Simulation summary

At the r2SCAN meta-GGA level, Ge_Zr-Ge_Zr in baddeleyite (ZrO2) (charge -2, atom: O with 1 Ge at 1.86 Å and 2 Zr at 2.20 to 2.24 Å, 1.9 Å from the defect) shows a ground-state Bader charge of O of -1.29 e and a defect-induced change in the Bader charge on oxygen of 0.07 e.
At the r2SCAN meta-GGA level, Lu_Hf-Al_Hf in monoclinic HfO2 (charge -2) shows a Bader atomic charge at a single O site (distance to defect centre: 0.8 Å) of -1.45 e, a Bader atomic charge at a single O site (distance to defect centre: 2.2 Å) of -1.38 e, an average partial charge from Bader analysis of 2 oxygen atoms 2.4 Å away from the defect center of -1.39 e, a Bader atomic charge at a single Hf site (distance to defect centre: 2.8 Å) of 2.64 e, a Bader atomic charge at a single Hf site (distance to defect centre: 3.0 Å) of 2.65 e and an average partial charge from Bader analysis of 2 oxygen atoms 3.0 Å away from the defect center of -1.33 e.
According to r2SCAN on r2SCAN+rVV10 geometries, an O atom (in C4H12NO3Si; bonded to H and O; accepting an H bond from O, donating an H bond to O) of the adsorbed product of the step O-SiH2(NHtBu)* + O3 → O-SiH(NHtBu)(OOOH)* (earlier: SiH2(NHtBu)2 binds at O-H and loses NHtBu as tBuNH2) on α-cristobalite SiO2(101) with 4.9 single silanols per nm² (coverage 0.61 per nm²) (remark: the product may have lower forms; less sure, as electrons probably drifted into a level that the hole pulls down) has a Bader atomic charge q(O) in the core-hole final state, hole charge counted of -0.40 e and a change in adsorbate Bader electron population from the ground state to the core-hole state (overestimates electron transfer) of 0.13.